Simulation summary

With r2SCAN meta-GGA, we obtain for tetragonal TaVWRu in P4mm (-4.5% uniaxial strain along [110]) (remark: without LO-TO splitting) a highest Γ-point phonon frequency of 306 cm-1.

Calculations on tetragonal Cd5SeTe4 in I-4 with Stillinger-Weber (force field) (remark: without LO-TO splitting) yield a highest Γ-point phonon frequency of 230 cm-1.

Calculations on BaScAgS2Se in Cmcm with DFT (PBEsol) (remark: without LO-TO splitting) yield a highest Γ-point phonon frequency of 302 cm-1.

With HSE06 hybrid DFT, we obtain for tetragonal VMn2 in I4/mmm (remark: without LO-TO splitting) a highest Γ-point phonon frequency of 388 cm-1.

Calculations on monoclinic MoTiSiGe3 in C2 (-0.75% biaxial strain in the (010) plane) with PET-MAD-S 1.6 (machine-learned potential) (remark: without LO-TO splitting) yield a highest Γ-point phonon frequency of 349 cm-1.

Calculations on rhombohedral Hg2Zn3S3Se2 in R3m with r2SCAN meta-GGA (remark: without LO-TO splitting) yield a highest Γ-point phonon frequency of 332 cm-1.

Calculations on hexagonal dipotassium diselenide (KSe) in P-6m2 with DFT (PBEsol) (remark: without LO-TO splitting) yield a highest Γ-point phonon frequency of 226 cm-1.

With BEEF-vdW, we obtain for orthorhombic In4GaPAs4 in Imm2 (-0.8% uniaxial strain along [010]) (remark: without LO-TO splitting) a highest Γ-point phonon frequency of 299 cm-1.